Relaxed structures from a DFT study of an O vacancy near the interface of Al2O3 on Ge(001)

They can include metastable forms and reference structures, such as a clean host or a free molecule. Learned potentials proposed many of the starting structures, and made any amorphous part.

A reaction's end (Al52Ge96H5O89, charge +1), relaxed in r2SCAN:
242
Lattice="11.3521 0 0 0 11.3521 0 0.9681 0.4424 29.8057" pbc="T T T"
O 8.504 8.754 0.068
Ge 4.998 10.566 0.447
Ge 2.066 1.968 0.559
Ge 4.386 4.213 0.555
Ge 7.459 1.406 0.682
Ge 10.585 4.875 0.758
Ge 1.061 6.538 0.841
Ge 7.458 7.449 0.837
Ge 9.874 9.704 0.87
Ge 3.35 0.321 1.924
Ge 5.977 2.914 1.949
Ge 0.292 3.037 1.945
Ge 3.063 5.742 1.991
Ge 5.824 8.796 1.991
Ge 8.839 5.856 2.115
Ge 0.228 8.473 2.088
Ge 8.775 0.066 2.183
Ge 1.745 10.124 3.235
Ge 10.276 1.553 3.401
Ge 7.332 4.41 3.384
Ge 4.463 7.257 3.353
Ge 4.637 1.587 3.532
Ge 1.75 4.307 3.493
Ge 7.336 10.004 3.543
Ge 10.178 7.233 3.637
Ge 0.355 0.137 4.791
Ge 8.796 2.978 4.793
Ge 5.929 5.854 4.795
Ge 3.077 8.688 4.776
Ge 5.986 0.123 4.927
Ge 3.159 2.946 4.923
Ge 0.306 5.75 4.888
Ge 8.764 8.652 4.984
Ge 1.693 7.248 6.249
Ge 1.728 1.521 6.298
Ge 7.415 1.566 6.284
Ge 4.556 4.43 6.269
Ge 10.21 4.361 6.266
Ge 7.338 7.204 6.313
Ge 4.516 10.052 6.255
Ge 10.248 10.108 6.263
Ge 8.838 0.16 7.699
Ge 0.276 2.955 7.679
Ge 5.974 2.993 7.675
Ge 3.126 5.838 7.671
Ge 8.8 5.785 7.682
Ge 0.272 8.65 7.676
Ge 5.93 8.655 7.689
Ge 3.139 11.457 7.7
Ge 4.559 1.55 9.101
Ge 10.237 1.565 9.128
Ge 1.7 4.399 9.086
Ge 7.404 4.376 9.101
Ge 4.529 7.242 9.101
Ge 10.204 7.222 9.109
Ge 1.7 10.054 9.085
Ge 7.382 10.076 9.091
Ge 6.005 0.165 10.536
Ge 3.088 2.939 10.503
Ge 8.802 2.965 10.533
Ge 5.984 5.825 10.458
Ge 11.646 5.815 10.533
Ge 3.095 8.643 10.497
Ge 8.78 8.647 10.523
Ge 11.672 11.491 10.494
Ge 4.556 4.395 11.808
Ge 10.247 4.35 11.939
Ge 7.345 7.214 11.943
Ge 4.509 10.08 11.863
Ge 10.229 10.11 11.873
Ge 1.683 1.522 11.993
Ge 7.433 1.563 12.009
Ge 1.694 7.272 11.965
Ge 3.171 5.778 13.242
Ge 5.928 3.047 13.292
Ge 8.825 5.785 13.308
Ge 5.87 8.67 13.291
Ge 11.621 8.767 13.343
Ge 11.549 2.867 13.44
Ge 3.139 11.435 13.378
Ge 8.947 11.505 13.398
Ge 1.795 4.315 14.621
Ge 7.357 10.086 14.593
Ge 4.65 1.494 14.706
Ge 4.472 7.21 14.737
Ge 10.188 7.308 14.672
Ge 7.443 4.336 14.753
Ge 1.647 10.154 14.903
Ge 10.128 1.613 15.119
Ge 11.762 5.885 15.815
Ge 6.453 0.5 15.953
Ge 6.26 6.069 15.972
Ge 8.563 8.579 16.024
Ge 3.1 2.788 16.069
Ge 2.784 8.364 16.141
Ge 7.95 2.473 16.305
Ge 0.566 0.428 16.541
O 7.457 7.252 16.682
O 1.49 7.069 16.812
H 11.041 5.204 16.993
O 1.764 1.901 17.063
O 6.34 3.123 17.331
H 5.963 11.516 17.349
O 9.111 9.485 17.39
O 3.595 9.112 17.466
O 3.558 3.556 17.619
O 5.77 5.851 17.702
O 8.696 2.349 18.003
O 11.702 10.992 18.066
O 6.494 9.16 18.23
Al 5.227 4.222 18.345
Al 1.837 3.144 18.525
Al 6.611 7.336 18.533
Al 0.98 6.767 18.564
Al 4.79 9.165 18.687
O 1.659 5.093 18.8
Al 7.028 2.403 18.908
O 11.406 3.075 18.93
Al 8.349 9.353 18.988
O 5.782 1.253 19.214
O 1.277 8.32 19.195
O 10.743 6.225 19.332
O 8.141 7.56 19.406
Al 11.698 9.769 19.356
Al 9.87 2.245 19.453
O 5.066 7.662 19.575
O 6.572 3.932 19.683
O 4.345 4.796 19.788
O 10.064 9.161 19.85
O 4.468 10.376 19.937
Al 11.2 4.588 19.991
O 7.723 10.63 20.086
O 2.476 3.004 20.188
Al 6.033 11.273 20.208
O 8.119 1.87 20.272
Al 2.687 4.915 20.306
Al 9.769 7.428 20.341
O 10.298 0.739 20.5
O 9.744 3.757 20.621
O 1.371 10.689 20.666
Al 5.578 4.426 21.077
O 2.933 6.556 21.073
Al 3.098 10.459 21.081
Al 4.492 7.463 21.239
Al 8.62 0.352 21.268
O 1.04 4.947 21.275
Al 8.375 3.118 21.505
Al 11.643 0.438 21.605
O 5.639 6.121 21.738
O 11.149 7.373 21.74
Al 2.697 2.4 21.839
Al 1.375 6.592 21.917
O 8.746 6.978 21.87
O 3.432 0.655 22.01
O 4.487 3.333 22.043
O 3.521 8.968 22.003
O 6.249 11.509 22.006
O 6.278 8.524 22.134
O 7.149 4.131 22.21
O 0.955 1.894 22.294
Al 7.052 6.984 22.364
O 8.762 1.705 22.545
Al 6.701 9.949 23.039
Al 4.868 0.606 23.07
Al 10.025 7.147 23.08
O 11.29 10.884 23.115
O 2.518 3.244 23.5
O 1.728 6.692 23.578
Al 9.627 10.313 23.628
Al 4.214 3.458 23.799
Al 3.845 9.051 23.764
Al 6.919 4.495 23.901
O 5.086 10.383 23.866
Al 0.878 2.651 24.029
O 7.393 6.26 24.013
O 9.94 8.566 24.139
O 4.879 1.869 24.294
Al 8.888 1.862 24.265
O 10.361 5.841 24.289
O 10.334 2.879 24.39
O 4.473 7.609 24.417
O 5.226 4.758 24.502
Al 1.036 10.887 24.548
O 7.477 2.943 24.576
O 2.598 10.012 24.635
Al 12.143 5.954 24.741
O 7.127 9.271 24.77
H 8.018 8.925 24.939
O 9.043 11.543 24.872
O 1.326 1.215 25.045
O 12.164 4.257 25.209
Al 10.108 4.35 25.419
Al 4.895 6.339 25.465
Al 7.912 6.487 25.721
O 11.35 10.022 25.652
O 8.322 4.789 25.944
Al 10.738 8.314 25.921
Al 5.217 1.495 26.052
O 12.022 7.004 26.146
O 6.618 0.395 26.153
Al 6.414 9.999 26.311
O 3.764 0.594 26.422
Al 7.387 3.282 26.372
O 9.057 7.607 26.373
Al 3.249 10.146 26.367
O 6.363 6.692 26.546
Al 8.461 11.642 26.643
O 2.782 3.111 26.668
O 3.754 5.885 26.735
Al 2.16 1.426 26.753
O 8.612 2.118 26.756
O 5.743 2.993 26.808
Al 0.953 3.806 26.999
O 2.758 8.511 26.985
O 4.882 9.594 26.956
O 10.507 3.997 27.098
Al 2.128 6.847 27.293
O 7.949 9.943 27.256
O 1.76 10.98 27.262
Al 11.321 10.536 27.446
O 11.983 2.124 27.501
O 10.019 11.705 27.528
Al 3.449 4.371 27.661
O 10.689 8.886 27.66
Al 10.183 2.22 27.757
O 1.769 5.092 27.889
Al 8.975 8.654 27.951
Al 6.362 6.796 28.362
Al 3.842 8.611 28.478
O 7.984 7.454 28.89
H 5.537 10.516 28.897
O 2.647 1.368 29.017
O 6.262 5.172 28.97
O 2.519 7.33 28.996
Al 2.153 11.055 29.034
O 5.218 7.791 29.09
H 10.978 5.034 29.19
O 11.78 10.78 29.302
O 9.548 2.559 29.374
O 3.954 3.782 29.387
O 3.296 9.919 29.504
O 7.296 0.732 29.671

A reaction's end (Al52Ge96H5O89, charge +1), relaxed in r2SCAN:
242
Lattice="11.3521 0 0 0 11.3521 0 0.9681 0.4424 29.8057" pbc="T T T"
O 8.493 8.765 0.094
Ge 4.96 10.566 0.441
Ge 4.367 4.254 0.505
Ge 7.42 1.433 0.64
Ge 2.037 1.982 0.559
Ge 10.565 4.889 0.752
Ge 1.045 6.553 0.829
Ge 7.438 7.458 0.837
Ge 9.853 9.719 0.885
Ge 3.326 0.332 1.92
Ge 5.951 2.943 1.918
Ge 0.275 3.055 1.947
Ge 3.05 5.76 1.976
Ge 5.8 8.805 1.983
Ge 8.822 5.87 2.116
Ge 0.214 8.485 2.086
Ge 8.751 0.103 2.158
Ge 1.73 10.132 3.235
Ge 4.447 7.267 3.349
Ge 10.258 1.566 3.396
Ge 7.316 4.416 3.376
Ge 4.622 1.607 3.514
Ge 1.741 4.324 3.484
Ge 7.317 10.03 3.522
Ge 10.167 7.242 3.636
Ge 0.337 0.144 4.785
Ge 8.781 2.985 4.791
Ge 5.913 5.861 4.788
Ge 3.065 8.695 4.776
Ge 5.97 0.141 4.917
Ge 3.145 2.957 4.914
Ge 0.296 5.76 4.887
Ge 8.747 8.671 4.967
Ge 1.717 1.527 6.291
Ge 7.405 1.572 6.285
Ge 4.542 4.436 6.265
Ge 10.202 4.365 6.264
Ge 7.328 7.213 6.301
Ge 1.685 7.253 6.251
Ge 4.507 10.061 6.25
Ge 10.233 10.114 6.259
Ge 8.828 0.16 7.702
Ge 0.27 2.957 7.681
Ge 5.961 3.001 7.671
Ge 3.117 5.841 7.677
Ge 8.789 5.789 7.673
Ge 0.258 8.654 7.672
Ge 5.922 8.658 7.686
Ge 3.127 11.462 7.696
Ge 4.555 1.55 9.097
Ge 10.232 1.564 9.13
Ge 1.698 4.396 9.095
Ge 7.389 4.384 9.098
Ge 4.526 7.244 9.105
Ge 10.196 7.216 9.102
Ge 1.691 10.055 9.08
Ge 7.376 10.07 9.096
Ge 5.997 0.162 10.535
Ge 3.101 2.939 10.512
Ge 8.783 2.961 10.524
Ge 5.982 5.833 10.474
Ge 11.634 5.811 10.534
Ge 3.086 8.645 10.495
Ge 8.771 8.625 10.525
Ge 11.669 11.487 10.499
Ge 4.576 4.386 11.832
Ge 10.206 4.36 11.929
Ge 4.501 10.081 11.864
Ge 10.23 10.082 11.863
Ge 1.699 1.513 11.994
Ge 7.425 1.558 12.012
Ge 7.345 7.21 11.978
Ge 1.69 7.266 11.961
Ge 3.172 5.776 13.236
Ge 5.953 3.041 13.337
Ge 5.863 8.685 13.303
Ge 11.617 8.749 13.349
Ge 11.543 2.88 13.384
Ge 8.797 5.752 13.362
Ge 3.166 11.441 13.402
Ge 8.906 11.44 13.374
Ge 1.751 4.324 14.582
Ge 4.5 7.184 14.73
Ge 10.182 7.298 14.685
Ge 7.315 10.1 14.66
Ge 4.673 1.501 14.76
Ge 7.479 4.253 14.862
Ge 1.691 10.103 14.897
Ge 10.262 1.453 15.009
Ge 11.764 5.889 15.834
Ge 6.512 0.584 16.038
Ge 3.003 2.766 16.006
Ge 6.281 6.036 15.977
Ge 8.552 8.563 16.035
Ge 8.31 2.331 16.22
Ge 2.827 8.336 16.159
Ge 0.629 0.354 16.542
O 7.47 7.211 16.696
O 1.521 7.051 16.822
H 11.068 5.186 17.012
O 1.736 1.861 17.054
O 9.103 9.49 17.384
H 6.075 0.268 17.46
O 6.175 3.228 17.53
O 3.391 3.635 17.53
O 3.597 9.155 17.469
O 5.66 5.906 17.677
O 8.714 2.41 17.99
O 11.666 11 18.082
Al 4.978 4.284 18.182
O 6.489 9.155 18.188
Al 1.819 3.156 18.543
Al 6.581 7.342 18.529
Al 1.008 6.767 18.584
Al 4.8 9.199 18.692
O 1.71 5.114 18.836
Al 7.003 2.473 18.925
O 11.418 3.095 18.945
Al 8.321 9.344 18.974
O 1.284 8.334 19.185
O 10.762 6.22 19.315
O 5.79 1.327 19.388
O 8.128 7.556 19.379
Al 11.696 9.772 19.375
Al 9.896 2.258 19.505
O 5.054 7.69 19.57
O 4.449 4.689 19.788
O 10.051 9.173 19.836
O 6.935 3.893 20.048
Al 11.219 4.604 20.032
O 4.488 10.39 19.964
O 7.691 10.606 20.092
O 8.227 1.814 20.238
O 2.515 3.003 20.19
Al 2.753 4.898 20.329
Al 9.781 7.431 20.316
Al 6.031 11.302 20.32
O 10.371 0.753 20.554
O 9.776 3.763 20.647
O 1.382 10.683 20.67
O 2.986 6.538 21.069
Al 3.102 10.458 21.091
Al 5.645 4.435 21.152
Al 8.717 11.619 21.196
Al 8.181 3.36 21.269
O 1.084 4.943 21.291
Al 4.528 7.508 21.265
Al 11.704 0.433 21.657
O 5.635 6.134 21.68
O 11.175 7.365 21.694
O 8.769 6.989 21.809
Al 2.739 2.412 21.864
Al 1.411 6.6 21.909
O 3.426 0.649 22.018
O 3.474 8.962 22.008
O 4.562 3.333 22.073
O 6.226 8.496 22.113
O 6.225 11.473 22.137
O 0.992 1.913 22.306
Al 7.069 6.948 22.291
O 7.283 4.327 22.42
O 8.444 1.711 22.581
H 7.491 1.499 22.679
Al 10.04 7.133 23.038
O 11.286 10.891 23.138
Al 4.794 0.552 23.152
Al 6.574 9.818 23.198
O 2.579 3.262 23.501
O 1.73 6.74 23.572
Al 9.606 10.265 23.63
Al 4.296 3.472 23.835
Al 3.702 8.995 23.793
O 4.962 10.317 23.916
Al 0.899 2.698 24.029
O 7.364 6.475 23.978
Al 7.1 4.621 24.142
O 9.974 8.531 24.108
O 10.389 5.822 24.206
O 4.799 1.828 24.342
O 10.28 2.897 24.316
Al 8.831 1.882 24.399
O 4.391 7.573 24.41
O 7.29 2.784 24.554
O 5.286 4.779 24.575
Al 0.977 10.914 24.596
Al 12.135 5.954 24.709
O 2.513 10.008 24.668
O 9.007 11.505 24.842
O 7.058 9.124 24.852
O 1.296 1.246 25.057
O 0.837 4.253 25.16
Al 9.963 4.41 25.333
Al 7.619 7.484 25.391
Al 4.873 6.339 25.482
O 8.179 4.705 25.663
O 11.273 10.041 25.674
Al 10.71 8.311 25.921
Al 5.193 1.462 26.086
O 12.003 7.006 26.119
O 6.589 11.697 26.142
Al 7.328 3.23 26.314
Al 6.379 9.957 26.329
O 9.046 7.66 26.378
Al 3.206 10.159 26.387
O 3.72 0.591 26.459
O 6.323 6.895 26.495
O 8.629 2.081 26.587
Al 8.434 11.581 26.617
O 2.748 3.122 26.683
Al 2.12 1.451 26.769
O 3.735 5.896 26.762
O 5.734 2.92 26.889
Al 0.883 3.841 26.947
O 10.428 4.026 26.997
O 2.722 8.524 26.994
O 4.837 9.614 27.007
Al 2.093 6.861 27.284
O 7.908 9.93 27.31
O 1.705 10.996 27.27
O 11.927 2.165 27.491
Al 11.278 10.535 27.469
O 9.972 11.705 27.538
Al 10.132 2.236 27.685
Al 3.384 4.39 27.67
O 10.706 8.87 27.696
O 1.702 5.112 27.867
Al 8.981 8.641 27.952
Al 6.371 6.831 28.307
Al 3.848 8.62 28.469
O 6.212 5.198 28.899
O 7.99 7.451 28.905
H 5.49 10.531 28.89
O 2.597 1.38 29.025
O 2.53 7.316 28.992
Al 2.122 11.059 29.036
O 5.23 7.808 29.094
H 10.943 5.025 29.195
O 9.422 2.604 29.266
O 11.749 10.805 29.321
O 3.907 3.807 29.395
O 3.259 9.915 29.507
O 7.255 0.735 29.677

A reaction's end (Al52Ge96H5O89, charge +1), relaxed in r2SCAN:
242
Lattice="11.3521 0 0 0 11.3521 0 0.9681 0.4424 29.8057" pbc="T T T"
O 8.512 8.752 0.089
Ge 4.988 10.575 0.429
Ge 2.049 1.975 0.54
Ge 4.385 4.247 0.501
Ge 7.444 1.433 0.658
Ge 10.58 4.892 0.741
Ge 1.062 6.553 0.823
Ge 7.45 7.45 0.84
Ge 9.87 9.715 0.881
Ge 3.339 0.33 1.906
Ge 5.964 2.943 1.921
Ge 0.284 3.05 1.931
Ge 3.064 5.754 1.97
Ge 5.814 8.806 1.976
Ge 8.836 5.864 2.112
Ge 0.227 8.482 2.085
Ge 8.762 0.09 2.166
Ge 1.74 10.133 3.228
Ge 4.454 7.268 3.342
Ge 10.266 1.567 3.39
Ge 7.326 4.418 3.375
Ge 4.625 1.606 3.507
Ge 1.747 4.319 3.475
Ge 7.323 10.023 3.526
Ge 10.174 7.241 3.632
Ge 0.344 0.145 4.78
Ge 8.785 2.985 4.788
Ge 5.92 5.862 4.784
Ge 3.07 8.694 4.77
Ge 5.971 0.139 4.91
Ge 3.149 2.954 4.91
Ge 0.301 5.757 4.879
Ge 8.753 8.665 4.967
Ge 1.685 7.253 6.244
Ge 4.507 10.062 6.246
Ge 1.718 1.528 6.288
Ge 7.403 1.571 6.278
Ge 4.546 4.435 6.26
Ge 10.202 4.368 6.259
Ge 7.33 7.213 6.301
Ge 10.236 10.114 6.254
Ge 8.824 0.16 7.693
Ge 0.265 2.957 7.673
Ge 5.961 2.996 7.671
Ge 3.115 5.839 7.668
Ge 8.789 5.792 7.673
Ge 0.259 8.653 7.669
Ge 5.92 8.66 7.681
Ge 3.126 11.461 7.693
Ge 4.544 1.551 9.098
Ge 10.225 1.563 9.121
Ge 1.689 4.399 9.085
Ge 7.395 4.379 9.094
Ge 4.52 7.244 9.095
Ge 10.191 7.224 9.106
Ge 1.687 10.056 9.079
Ge 7.37 10.075 9.09
Ge 5.989 0.163 10.534
Ge 3.072 2.935 10.507
Ge 8.791 2.962 10.526
Ge 5.972 5.823 10.455
Ge 11.629 5.812 10.531
Ge 3.08 8.64 10.491
Ge 8.768 8.646 10.526
Ge 11.658 11.49 10.493
Ge 4.546 4.391 11.808
Ge 10.235 4.339 11.941
Ge 7.334 7.205 11.944
Ge 4.489 10.077 11.862
Ge 10.216 10.112 11.878
Ge 1.664 1.517 12.002
Ge 7.42 1.563 12.003
Ge 1.679 7.268 11.962
Ge 3.152 5.768 13.237
Ge 5.92 3.041 13.295
Ge 8.806 5.761 13.313
Ge 5.85 8.661 13.281
Ge 11.608 8.763 13.346
Ge 3.117 11.426 13.386
Ge 8.934 11.514 13.402
Ge 11.532 2.862 13.459
Ge 1.79 4.304 14.634
Ge 7.338 10.084 14.574
Ge 4.633 1.49 14.704
Ge 4.455 7.197 14.726
Ge 10.186 7.279 14.661
Ge 7.44 4.302 14.777
Ge 1.627 10.145 14.92
Ge 10.111 1.607 15.154
Ge 11.765 5.877 15.828
Ge 6.424 0.478 15.954
Ge 6.232 6.045 15.961
Ge 8.543 8.549 15.973
Ge 3.101 2.783 16.093
Ge 2.787 8.357 16.14
Ge 7.925 2.437 16.377
Ge 0.552 0.421 16.57
O 7.407 7.257 16.662
O 1.512 7.044 16.827
H 11.039 5.197 17.003
O 1.768 1.886 17.09
O 9.108 9.451 17.345
H 5.896 11.438 17.32
O 6.395 3.144 17.408
O 3.634 9.129 17.435
O 3.583 3.524 17.651
O 5.744 5.834 17.7
O 8.688 2.228 18.106
O 11.663 11.001 18.104
O 6.53 9.143 18.286
Al 5.226 4.224 18.393
Al 6.58 7.293 18.529
Al 1.842 3.103 18.561
Al 1.01 6.744 18.58
Al 4.804 9.177 18.677
O 1.666 5.049 18.811
Al 8.384 9.209 18.924
Al 7.056 2.459 19.005
O 11.412 3.026 18.984
O 5.846 1.245 19.21
O 1.268 8.322 19.176
H 7.935 11.418 19.222
O 10.77 6.189 19.326
O 8.139 7.47 19.372
Al 11.682 9.76 19.376
O 5.028 7.66 19.544
Al 9.876 2.224 19.555
O 6.596 3.984 19.746
O 4.354 4.782 19.84
O 10.033 9.109 19.821
O 4.441 10.383 19.93
O 7.779 10.749 19.916
Al 11.215 4.559 20.011
O 2.504 2.973 20.218
Al 2.685 4.875 20.324
Al 9.797 7.367 20.339
Al 5.922 11.321 20.283
O 8.08 1.902 20.42
O 10.245 0.718 20.586
O 9.756 3.753 20.659
O 1.345 10.679 20.699
O 2.877 6.553 21.017
Al 3.075 10.448 21.1
Al 5.617 4.457 21.157
Al 4.418 7.436 21.191
O 1.046 4.907 21.297
Al 8.565 0.418 21.503
Al 8.413 3.18 21.641
Al 11.622 0.436 21.663
O 5.61 6.181 21.711
O 11.159 7.357 21.721
O 8.78 6.922 21.808
Al 2.73 2.379 21.881
Al 1.362 6.56 21.929
O 3.498 0.64 21.987
O 3.531 8.948 21.985
O 6.349 11.537 22.003
O 4.583 3.3 22.073
O 6.431 8.599 22.055
O 0.987 1.878 22.33
O 7.247 4.281 22.328
Al 7.074 6.998 22.274
O 8.838 1.766 22.656
Al 4.929 0.612 23.076
Al 10.021 7.109 23.063
Al 6.75 9.848 23.206
O 11.272 10.875 23.154
O 2.589 3.24 23.502
O 1.754 6.687 23.572
Al 4.307 3.461 23.83
Al 3.829 9.051 23.763
Al 9.649 10.269 23.774
O 5.096 10.368 23.824
O 7.391 6.466 23.95
Al 0.908 2.697 24.073
Al 7.105 4.618 24.105
O 9.962 8.507 24.13
O 10.402 5.811 24.235
O 4.849 1.827 24.326
Al 8.879 1.879 24.399
O 4.463 7.607 24.386
O 7.352 2.813 24.544
O 10.328 2.923 24.452
O 5.3 4.787 24.538
O 2.589 10.024 24.633
Al 1.026 10.907 24.581
Al 0.804 5.94 24.731
O 7.113 9.115 24.877
O 9.025 11.523 24.929
O 1.322 1.232 25.066
O 0.905 4.259 25.192
Al 9.953 4.436 25.404
Al 7.649 7.457 25.395
Al 4.895 6.351 25.459
O 11.286 10.036 25.643
O 8.17 4.743 25.674
Al 10.729 8.296 25.94
Al 5.203 1.461 26.077
O 12.025 7.004 26.13
O 6.603 11.708 26.172
Al 7.328 3.256 26.311
Al 6.423 9.959 26.342
O 9.066 7.647 26.4
Al 3.235 10.156 26.378
O 3.738 0.586 26.456
O 6.342 6.883 26.485
O 8.606 2.12 26.689
O 2.78 3.111 26.688
O 3.757 5.895 26.732
Al 8.432 11.624 26.687
Al 2.141 1.449 26.783
O 5.718 2.949 26.849
Al 0.914 3.852 26.968
O 2.749 8.52 26.978
O 4.866 9.606 26.979
O 10.457 4.071 27.053
Al 2.127 6.855 27.284
O 7.933 9.943 27.343
O 1.719 10.986 27.257
O 11.942 2.176 27.489
Al 11.29 10.552 27.459
O 9.996 11.728 27.56
Al 10.151 2.264 27.722
Al 3.436 4.381 27.653
O 10.724 8.887 27.688
O 1.755 5.11 27.881
Al 9.001 8.646 27.97
Al 6.391 6.823 28.297
Al 3.871 8.619 28.458
O 6.216 5.189 28.882
O 8.006 7.442 28.906
H 5.518 10.539 28.879
O 2.612 1.373 29.002
O 2.548 7.33 28.987
Al 2.139 11.05 29.026
O 5.253 7.806 29.078
H 10.959 5.046 29.18
O 9.493 2.612 29.329
O 11.77 10.8 29.318
O 3.937 3.792 29.387
O 3.292 9.92 29.489
O 7.283 0.748 29.661
